[mBEEF] InGaAl2N4 [I-42m], +2.4% biaxial strain in the (001) plane, other dimensions held: elastic strain energy = 16.68 meV atom⁻¹, mean in-plane stress σ∥ (positive = tensile) = 9.299 GPa
[r²SCAN+rVV10] tantalum pentoxide [Pmmn], (100) biaxial strain, ε = -1.6%: elastic strain energy = 9.506 meV atom⁻¹, mean in-plane stress σ∥ (positive = tensile) = -7.497 GPa
[LDA] MgSnBr6 [R-3], (0001) biaxial strain, ε = -3%: elastic strain energy = 9.434 meV atom⁻¹, mean in-plane stress σ∥ (positive = tensile) = -1.988 GPa
[PET-OMAD-S (machine-learned potential)] Sb4AlNAs4 [I-4], -0.5% [110] uniaxial strain (remark: doubtful: the cells may differ in a second way, such as a distortion that only some of them made, so their differences needn't come from the stated change): elastic strain energy = -0.020 meV atom⁻¹, uniaxial tensile stress (negative in compression) = -0.077 GPa
[optB88-vdW] In3AlP3Sb [Pmm2], (100) biaxial strain, ε = +3%: elastic strain energy = 16.47 meV atom⁻¹, mean in-plane stress σ∥ (positive = tensile) = 3.023 GPa
[r²SCAN+D3(BJ)-ATM] zinc sulfide [R3m], (0001) biaxial strain, ε = +1.5%: elastic strain energy = 4.375 meV atom⁻¹, mean in-plane stress σ∥ (positive = tensile) = 2.363 GPa
[rev-vdW-DF2] 4H-SnS2 [P63mc], -1.2% uniaxial strain along [11-20]: elastic strain energy = 1.240 meV atom⁻¹, uniaxial tensile stress (negative in compression) = -1.373 GPa
[SevenNet-0 (machine-learned potential)] hexagonal close-packed aluminum, +0.8% [0001] uniaxial strain: elastic strain energy = 0.160 meV atom⁻¹, uniaxial tensile stress (negative in compression) = 0.388 GPa
[r²SCAN] ScAgSSe [Cm], (010) biaxial strain, ε = -1%: elastic strain energy = 1.680 meV atom⁻¹, mean in-plane stress σ∥ (positive = tensile) = -1.223 GPa
[r²SCAN+rVV10] SrBi2O4 [C2/m], -2% uniaxial strain along [001]: elastic strain energy = 0.693 meV atom⁻¹, uniaxial tensile stress (negative in compression) = -0.653 GPa
[PBEsol+D3(BJ)] zinc-blende aluminum nitride, -1.5% [111] uniaxial strain: elastic strain energy = 3.173 meV atom⁻¹, uniaxial tensile stress (negative in compression) = -6.309 GPa
[GFN1-xTB (tight binding)] SnSi7 [P-4m2], (001) biaxial strain, ε = -1%: elastic strain energy = 1.753 meV atom⁻¹, mean in-plane stress σ∥ (positive = tensile) = -1.184 GPa
[MACE-MPA-0 (machine-learned potential)] Nb2VMn3 [P4/mmm], (110) biaxial strain, ε = +3%: elastic strain energy = 19.46 meV atom⁻¹, mean in-plane stress σ∥ (positive = tensile) = 7.007 GPa
[r²SCAN+rVV10+SOC] Ba2MgInZn2Ga4 [C222], (001) biaxial strain, ε = -1%: elastic strain energy = 1.574 meV atom⁻¹, mean in-plane stress σ∥ (positive = tensile) = -1.105 GPa
[MACE-MPA-0+D3(BJ) (machine-learned potential)] ZnGa2SeSTe2 [P1], -3% biaxial strain in the (100) plane: elastic strain energy = 11.25 meV atom⁻¹, mean in-plane stress σ∥ (positive = tensile) = -2.349 GPa
[r²SCAN] cubic BaZrO3 [Pm-3m], +2% uniaxial strain along [001], other dimensions held: elastic strain energy = 5.529 meV atom⁻¹, uniaxial tensile stress (negative in compression) = 5.746 GPa